DFT results

reaction MoHCp(CO)3(g) + 5 NH3(g) → Mo(s) + 5 HCN(g) + 3 CO(g) + 8 H2(g) by ωB97M(2) with measured sublimation enthalpies (remark: the same calculation in ωB97M-V missed its lab check) → ΔH_rxn(298 K) 9.79 eV
reaction Ru(cymene)(tmm)(g) + 14 O2(g) → Ru(s) + 14 CO2(g) + 10 H2(g), cymene: p-cymene, tmm: trimethylenemethane by ωB97M-V with measured sublimation enthalpies (remark: this method missed its lab check) → ΔH_rxn(298 K) -57.63 eV
reaction Rh(acac)(CO)2(g) + 1/2 SiH4(g) → Rh(s) + 1/2 SiH3OC(CH3)(CHC(CH3)(O))(g) + 2 CHCOH(g) + 1/2 CO2(g), acac: acetylacetonate by CCSD(T) with measured sublimation enthalpies → ΔH_rxn(298 K) 4.52 eV